Computed values

Mg2HgZn2Te5 (R3m) by DFT (PBE) -> lowest optical phonon frequency at Γ (imaginary shown as negative) 19.51 cm^-1
Al₂In₃PAs₄ (Cm) by PET-OMat-S (machine-learned potential) -> lowest optical phonon frequency at Γ (imaginary shown as negative) 50.02 cm^-1
MoWGe₂Si₂ (Amm2) by PET-OMat-S (machine-learned potential) -> lowest optical phonon frequency at Γ (imaginary shown as negative) 140.8 cm^-1
CuCoFe₂ (Pmmm) by EAM (force field) -> lowest optical phonon frequency at Γ (imaginary shown as negative) 92.27 cm^-1
AlTiC₂ (R-3m) by DFT (PBE) -> lowest optical phonon frequency at Γ (imaginary shown as negative) 208.0 cm^-1
W₄Nb (Fmmm) by MACE-MPA-0 (machine-learned potential) -> lowest optical phonon frequency at Γ (imaginary shown as negative) 71.40 cm^-1
Na3Ag2Cl5 (R-3m) by PET-MAD-S 1.6 (machine-learned potential) -> lowest optical phonon frequency at Γ (imaginary shown as negative) 37.89 cm^-1
Al₅PAs₃Sb (R3m) by DFT-LDA -> lowest optical phonon frequency at Γ (imaginary shown as negative) 43.75 cm^-1
Pb₄S₂SeTe (C2/m) by PET-OMat-S (machine-learned potential) -> lowest optical phonon frequency at Γ (imaginary shown as negative) 12.25 cm^-1
SnPb₂S₂Se (Cm) by SevenNet-0 (machine-learned potential) -> lowest optical phonon frequency at Γ (imaginary shown as negative) 22.72 cm^-1
CuCoSi₂ (Pmn2₁) by DFT (PBE) -> lowest optical phonon frequency at Γ (imaginary shown as negative) 125.7 cm^-1
ReNbSi₄ (C2/m) by PET-OMat-S (machine-learned potential) -> lowest optical phonon frequency at Γ (imaginary shown as negative) 154.6 cm^-1